Al1 Cu1 S1 Se1 (space group I2_12_12_1), electrons as charge carriers / r2SCAN+SOC / maximum power factor divided by relaxation time at 300 K: 3.2 ×10¹⁰ W/(m K² s) / maximum power factor divided by relaxation time at 600 K: 13 ×10¹⁰ W/(m K² s) / maximum power factor divided by relaxation time at 900 K: 27 ×10¹⁰ W/(m K² s)
Sc2S3 (space group C2/m) / r2SCAN / optical permittivity ε_opt: 7.14 / ionic contribution to the dielectric constant: 13.6 / optical index n: 2.67 / n_max − n_min: 0.102 / below-bandgap Fresnel reflectance: 0.207 / electronic polarisability: 17.1 Å³ per formula unit
pyrophanite (manganese metatitanate) / r2SCAN+U / E_hull: 0.0 meV/atom / D_calc: 4.59 g cm⁻³ [measured: density 4.54 g/cm³ (pyrophanite)]
N4 Nb3 Ti1 (space group Pm-3m) / r2SCAN (remark: has imaginary modes) / maximum imaginary frequency in the phonon spectrum (given as negative): -199 1/cm / max. phonon frequency: 607 1/cm
gamma-TiCu, at 600 K / r2SCAN / ω at 50% κph accumulation: 93 1/cm / ω at 90% κph accumulation: 209 1/cm
Ag2 Ba1 F8 Ti1 (space group P2/m), valence-band holes / HSE06+SOC (remark: The holes are so heavy that they may hop rather than move in bands, which the calculation assumes) / S at carrier concentration 1e+18 cm⁻³ and T = 300 K: 774 μV K⁻¹ / S at carrier concentration 1e+19 cm⁻³ and T = 300 K: 576 μV K⁻¹ / S at carrier concentration 1e+20 cm⁻³ and T = 300 K: 377 μV K⁻¹ / S at carrier concentration 1e+21 cm⁻³ and T = 300 K: 174 μV K⁻¹
Cl4 Os1 Sc4 (space group C2/c), electrons as charge carriers / r2SCAN+SOC (remark: The undoped crystal's own electrons and holes change the coefficient by 10 μV/K or more up to 10¹⁹ per cm³ at 600 K and up to 10²⁰ at 900 K, and the second set's often at heavier doping and lower temperature too. Those values, of which some even have their sign reversed, hang on the gap, and on giving electrons and holes the same relaxation time. r2SCAN usually makes a gap too narrow. HSE06 gives these bands a gap of 1.30 eV; The electrons are so heavy that they may hop rather than move in bands, which the calculation assumes) / S at carrier concentration 1e+18 cm⁻³ and T = 300 K: -720 μV K⁻¹ / S at carrier concentration 1e+19 cm⁻³ and T = 300 K: -523 μV K⁻¹ / S at carrier concentration 1e+20 cm⁻³ and T = 300 K: -328 μV K⁻¹ / S at carrier concentration 1e+21 cm⁻³ and T = 300 K: -150 μV K⁻¹
Bi1 Ho1 Ni1 (space group F-43m) / r2SCAN / isotropic average of the electronic dielectric tensor: 19.85
CaAg2PdF6 (space group C2/m), holes / HSE06+SOC (remark: The holes are so heavy that they may hop rather than move in bands, which the calculation assumes) / S at carrier concentration 1e+18 cm⁻³ and T = 300 K: 779 μV K⁻¹ / S at carrier concentration 1e+19 cm⁻³ and T = 300 K: 580 μV K⁻¹ / S at carrier concentration 1e+20 cm⁻³ and T = 300 K: 382 μV K⁻¹ / S at carrier concentration 1e+21 cm⁻³ and T = 300 K: 182 μV K⁻¹
MgV2O2F6 (space group P1), at 600 K / r2SCAN+U / lattice thermal conductivity along the a axis: 2.2 W/(m·K) / κL along b: 2.3 W/(m·K) / lattice part of the thermal conductivity along c: 1.5 W/(m·K)
dehydrated K-natrolite (K2Al2Si3O10) / r2SCAN / Kurtz–Perry effective second-harmonic generation coefficient dKP: 0.07 pm/V / d_max for E(2ω) ∥ E(ω): 0.14 pm/V / Miller coefficient: 0.031 pm/V
YSeF (space group P21/m) / r2SCAN / minimum yttrium–fluorine bond distance d_min: 2.27 Å / minimum yttrium–selenium bond distance d_min: 2.81 Å
Cu1 In1 Mg2 S4 (space group I-42m), electrons as charge carriers / HSE06+SOC / S at carrier concentration 1e+18 cm⁻³ and T = 600 K: -401 μV K⁻¹ / S at carrier concentration 1e+19 cm⁻³ and T = 600 K: -211 μV K⁻¹ / S at carrier concentration 1e+20 cm⁻³ and T = 600 K: -71 μV K⁻¹
CrO(PO4) (space group Pnma) / r2SCAN+U / specific heat at constant volume at 298 K: 0.684 J g⁻¹ K⁻¹
Cs2CaH4 (space group I4/mmm) / r2SCAN / square root of the per-axis mean-square displacement (MSD) of Cs at 298 K: 0.156 Å / square root of the per-axis mean-square displacement (MSD) of Ca at 298 K: 0.122 Å / square root of the per-axis mean-square displacement (MSD) of H at 298 K: 0.203 Å
lithium hexafluoroaurate (space group R-3), electrons as charge carriers / HSE06+SOC (remark: The electrons are so heavy that they may hop rather than move in bands, which the calculation assumes) / S at carrier concentration 1e+18 cm⁻³ and T = 900 K: -901 μV K⁻¹ / S at carrier concentration 1e+19 cm⁻³ and T = 900 K: -703 μV K⁻¹ / S at carrier concentration 1e+20 cm⁻³ and T = 900 K: -504 μV K⁻¹ / S at carrier concentration 1e+21 cm⁻³ and T = 900 K: -304 μV K⁻¹
Ge1 N3 Sr3 (space group R-3), electrons as charge carriers / HSE06+SOC / S at carrier concentration 1e+18 cm⁻³ and T = 900 K: -247 μV K⁻¹ / S at carrier concentration 1e+19 cm⁻³ and T = 900 K: -402 μV K⁻¹ / S at carrier concentration 1e+20 cm⁻³ and T = 900 K: -226 μV K⁻¹ / S at carrier concentration 1e+21 cm⁻³ and T = 900 K: -71 μV K⁻¹
Fe1 Se4 V2 (space group Cm) / r2SCAN (remark: without LO-TO splitting) / highest phonon wavenumber at q = 0 (without LO–TO splitting): 288 1/cm
As2 P1 (space group C2/m) / r2SCAN+rVV10 / max. phonon frequency: 394 1/cm / mean phonon frequency: 205 1/cm / θD (from mean phonon frequency): 392 K / widest gap in the phonon density of states: 49 1/cm / ZPE: 38.0 meV/atom / specific heat at constant volume at 298 K: 0.374 J g⁻¹ K⁻¹
CdZnGe2P4 (space group I-4), electrons / r2SCAN+SOC / S at carrier concentration 1e+18 cm⁻³ and T = 300 K: -392 μV K⁻¹ / S at carrier concentration 1e+19 cm⁻³ and T = 300 K: -206 μV K⁻¹ / S at carrier concentration 1e+20 cm⁻³ and T = 300 K: -79 μV K⁻¹ / S at carrier concentration 1e+21 cm⁻³ and T = 300 K: -53 μV K⁻¹
rhodium diarsenide (space group P2_1/c), electrons as charge carriers / r2SCAN+SOC (remark: The undoped crystal's own electrons and holes change the coefficient by 10 μV/K or more up to 10¹⁹ per cm³ at 600 K and up to 10²⁰ at 900 K, and the second set's often at heavier doping and lower temperature too. Those values, of which some even have their sign reversed, hang on the gap, and on giving electrons and holes the same relaxation time. r2SCAN usually makes a gap too narrow. HSE06 gives these bands a gap of 0.68 eV) / S at carrier concentration 1e+18 cm⁻³ and T = 900 K: 62 μV K⁻¹ / S at carrier concentration 1e+19 cm⁻³ and T = 900 K: -28 μV K⁻¹ / S at carrier concentration 1e+20 cm⁻³ and T = 900 K: -326 μV K⁻¹ / S at carrier concentration 1e+21 cm⁻³ and T = 900 K: -194 μV K⁻¹
Sc1 Se3 Si1 (space group R-3) / r2SCAN+rVV10 and r2SCAN / electron polaron coupling constant α: 1.03 / e⁻ polaron binding energy: 36 meV / electron effective mass including polaronic renormalisation: 1.3 m0 / valence-band Fröhlich constant: 1.48 / polaron binding energy for holes: 53 meV / hole-polaron mass m_pol: 2.7 m0
Sr8PtSi2O14 (space group C2) / r2SCAN / elastic constant C44: 28.2 GPa / elastic constant C55: 43.8 GPa / elastic constant C66: 55.6 GPa / elastic constant C15: 16.3 GPa / elastic constant C25: 6.3 GPa / elastic constant C35: -13.5 GPa
C4 Nb1 Ti3 (space group Cmmm) / r2SCAN / pressure coefficient dω/dp of the highest optical phonon: 3.2 cm-1/GPa / mode Grüneisen parameter of the highest-frequency phonon: 1.16 / lowest mode Grüneisen parameter γi, excluding modes below 50 cm-1: 1.1 / volumetric elastic modulus: 275 GPa